Simulation summary

EAM (force field) run on MoW6Ta [P2/m, #10] finished: volume = 16 Å3/atom
PET-OMAD-S (machine-learned potential) run on SnAlTa6C4 [P-6m2, #187] finished: c44 = 102.2 GPa, Poisson's ratio from the Hill-averaged bulk and shear moduli = 0.306, speed of sound (longitudinal, polycrystalline) = 4.992 km/s, shear sound speed (polycrystalline) = 2.639 km/s, θD from the mean sound velocity = 369.3 K
PBE run on MnFeCo2Ni4 [Pmm2], +1% biaxial strain in the (010) plane, other dimensions held finished: density of states within about 0.2 eV of the Fermi energy = 0.897 states/eV per atom, spin polarisation near the Fermi level = -37.99 %, maximum atom-resolved spin moment = 3.304 Bohr magnetons, ΔE vs. the undeformed cell = 2.605 meV atom⁻¹, avg. in-plane stress (+ = tension) = 3.795 GPa
MACE-MPA-0 (machine-learned potential) run on VFeN2 [R-3m, #166] (remark: doubtful: it relaxed to a cell whose proportions differ from the given one's by over 8%) finished: ΔEf = -0.4 eV/atom
LDA (VWN) run on ZnMg3O4 [Pm-3m, #221] finished: calculated minimum direct energy gap = 3.366 eV
MACE-MPA-0 (machine-learned potential) run on Al8Fe4Gd [I4/mmm, #139], biaxially strained by -1.6% in the (001) plane finished: ΔE vs. the undeformed cell = 6.291 meV atom⁻¹, avg. in-plane stress (+ = tension) = -4.422 GPa
LDA run on MoNbS4, freestanding sheet finished: density of states within about 0.2 eV of the Fermi energy = 0.488 states/eV per atom
LDA run on CuGeAl2S5 [P3m1] finished: density of states within about 0.2 eV of the Fermi energy = 0.344 states/eV per atom